DFT results

Compound; Symmetry; Case; Functional; Remark; Result
monoclinic Fe-Co-Ni compound Fe₃Co₂Ni₂; Cm, No. 8; +3% biaxial strain in the (010) plane; EAM (force field); -; "energy relative to the unstrained cell 17.47 meV/atom; mean in-plane stress, positive in tension 7.688 GPa"
rhombohedral SiGe; R-3m, No. 166; +1% biaxial strain in the (10-10) plane; GFN1-xTB (tight binding); -; "energy relative to the unstrained cell 2.116 meV/atom; mean in-plane stress, positive in tension 1.446 GPa"
C11b niobium disilicide; -; +0.5% biaxial strain in the (001) plane; PET-OMat-S (machine-learned potential); -; "energy relative to the unstrained cell 0.767 meV/atom; mean in-plane stress, positive in tension 1.643 GPa"
monoclinic CuSrOS; Pm, No. 6; -2% uniaxial strain along [100]; MACE-MPA-0 (machine-learned potential); -; "energy relative to the unstrained cell 1.270 meV/atom; uniaxial stress, positive in tension -1.087 GPa"
hexagonal La-Ti-Al compound LaTiAl₄; P6/mmm, No. 191; +1.5% uniaxial strain along [11-20]; PET-MAD-S 1.6 (machine-learned potential); -; "energy relative to the unstrained cell 1.444 meV/atom; uniaxial stress, positive in tension 1.512 GPa"
PbSnO2; -; sheet, +0.8% biaxial strain in its plane; SevenNet-l3i5 (machine-learned potential); -; "energy relative to the unstrained cell 0.854 meV/atom; mean in-plane stress, positive in tension 0.428 N/m"
rhombohedral CdMgSSe; R3m, No. 160; -1.2% uniaxial strain along [0001]; PBEsol; -; "energy relative to the unstrained cell 0.764 meV/atom; uniaxial stress, positive in tension -0.740 GPa"
cubic BST 50/50 (BaSrTi₂O₆); Fm-3m, No. 225; +1.5% biaxial strain in the (110) plane; rigid-ion Morse (force field); -; "energy relative to the unstrained cell 5.912 meV/atom; mean in-plane stress, positive in tension 4.953 GPa"
CuInPI; I212121; -1.5% biaxial strain in the (100) plane; LDA; -; "energy relative to the unstrained cell 1.969 meV/atom; mean in-plane stress, positive in tension -0.833 GPa"
tetragonal germanium(IV) sulfide (GeS₂); P4₂/nmc, No. 137; -4.5% biaxial strain in the (001) plane; LDA; -; "energy relative to the unstrained cell 39.45 meV/atom; mean in-plane stress, positive in tension -7.238 GPa"
monoclinic NbTaCN; Cm, No. 8; -1.2% uniaxial strain along [100]; PET-MAD-S 1.6 (machine-learned potential); -; "energy relative to the unstrained cell 1.856 meV/atom; uniaxial stress, positive in tension -4.465 GPa"
orthorhombic GaInAsSb; Pmm2, No. 25; +2.4% biaxial strain in the (001) plane, other dimensions held; PET-MAD-S 1.6 (machine-learned potential); -; "energy relative to the unstrained cell 11.15 meV/atom; mean in-plane stress, positive in tension 2.474 GPa"
Sb2Te3; R-3m; +1.5% biaxial strain in the (0001) plane; PBE+D3(BJ); -; "energy relative to the unstrained cell 2.990 meV/atom; mean in-plane stress, positive in tension 1.011 GPa"
ZrTi3O8; P2/m; -3% biaxial strain in the (010) plane, other dimensions held; PBEsol; -; "energy relative to the unstrained cell 31.60 meV/atom; mean in-plane stress, positive in tension -16.50 GPa"
In5Al2N7; C2; -1.6% biaxial strain in the (001) plane; PET-OMat-S (machine-learned potential); -; "energy relative to the unstrained cell 5.145 meV/atom; mean in-plane stress, positive in tension -3.678 GPa"
tetragonal mercury tin selenide (Hg₂SnSe₄); I-4, No. 82; -3% biaxial strain in the (001) plane, other dimensions held; MACE-MPA-0+D3(BJ) (machine-learned potential); -; "energy relative to the unstrained cell 13.71 meV/atom; mean in-plane stress, positive in tension -2.823 GPa"
NbMnN; I41md; +2% biaxial strain in the (001) plane; PET-OMat-S (machine-learned potential); -; "energy relative to the unstrained cell 10.80 meV/atom; mean in-plane stress, positive in tension 6.591 GPa"
monoclinic TeSe₅; C2, No. 5; +1.5% biaxial strain in the (010) plane; PBEsol; -; "energy relative to the unstrained cell 2.421 meV/atom; mean in-plane stress, positive in tension 1.056 GPa"
monoclinic Cd₇SSe₂Te₄; Cm, No. 8; -1.6% biaxial strain in the (001) plane; SevenNet-0 (machine-learned potential); -; "energy relative to the unstrained cell 1.692 meV/atom; mean in-plane stress, positive in tension -0.531 GPa"
rhombohedral iron palladium (FePd); R-3m, No. 166; -3% biaxial strain in the (0001) plane, other dimensions held; MEAM (force field); -; "energy relative to the unstrained cell 39.79 meV/atom; mean in-plane stress, positive in tension -17.12 GPa"
tetragonal sodium silver oxide (NaAgO); I4/mmm, No. 139; +2% uniaxial strain along [001], other dimensions held; PET-MAD-S 1.6 (machine-learned potential); -; "energy relative to the unstrained cell 1.685 meV/atom; uniaxial stress, positive in tension 1.531 GPa"
hexagonal La2O3; P-3m1; -0.8% biaxial strain in the (0001) plane; PBEsol; -; "energy relative to the unstrained cell 1.600 meV/atom; mean in-plane stress, positive in tension -1.941 GPa"
rhombohedral scandium indium aluminum nitride (Sc₃InAlN₅); R3m, No. 160; +3% biaxial strain in the (0001) plane, other dimensions held; PBEsol; doubtful; energy relative to the unstrained cell 30.08 meV/atom
monoclinic rubidium potassium lanthanum telluride (RbKLa₂Te₄); C2/m, No. 12; +0.5% uniaxial strain along [001]; PBE; -; "energy relative to the unstrained cell 0.105 meV/atom; uniaxial stress, positive in tension 0.177 GPa"